strained cells' levels (r2SCAN, without spin-orbit coupling) gives TeSe$_{2}$ (#5) a hole deformation potential of 2.6 eV.

Boltzmann equation in r2SCAN+rVV10, with Hg's mass set to 65.4 gives HgCd4Te5 (R3m) (temperature: 300, mass of: Hg, mass: 65.4) an off-diagonal share of the phonon thermal conductivity at 300 K from r2SCAN Boltzmann transport with one atomic species assigned a different mass of 6.59 %, a four-phonon contribution to the total scattering rate of heat-carrying phonons at 300 K with one element's mass modified (BTE, r2SCAN) of 41.8 %, a phonon MFP at 50% κ$_{L}$ accumulation at 300 K from the r2SCAN BTE with the atomic mass of one element modified of 47.3 nm, an a-axis lattice thermal conductivity κ$_{lat}$ at 300 K with mass substitution on one element (r2SCAN, phonon BTE) of 2.35 W m-1 K-1, a b-axis lattice thermal conductivity at 300 K (BTE, r2SCAN) with the atomic mass of one element changed of 2.35 W m-1 K-1 and a phonon thermal conductivity in the c direction at 300 K from the BTE with r2SCAN force constants and one element assigned a different mass of 1.94 W m-1 K-1.